| compound | space group | case | theory | remark | net moment [μB/atom] |
|---|---|---|---|---|---|
| Ni2 Sn1 U2(100) | P4/mbm, No. 127 | 6.7 Å thick | DFT-LDA | - | 0.36 |
| NdCoAsO | P4/nmm | - | PBEsol+SOC | - | 0.68 |
| Al1 Co1 Fe4(101) | P4/mmm, No. 123 | 10.7 Å thick | GGA-PBEsol | - | 1.80 |
| Nb1 Ni1 O4(001) | C2/m, No. 12 | 18.4 Å thick | HSE06 hybrid DFT | - | 0.17 |
| Fe1 Mn1 S3(110) | P2<sub>1</sub>/m, No. 11 | 11.2 Å thick | HSE06 hybrid DFT | - | 0.85 |
| Co6 Ru1(10-11) | R-3, No. 148 | 12.4 Å thick | GAM | - | 1.79 |
| Cr1 Se8 V3 | R-3m, No. 166 | sheet, 2-layer slab | HSE03 | doubtful: the cells may be in different spin or electronic states, so their differences needn't come from the stated change | 0.46 |
| Ni4 Pd4 Rh1(110) | I4/mmm, No. 139 | 11.2 Å thick | r2SCAN meta-GGA | - | 0.69 |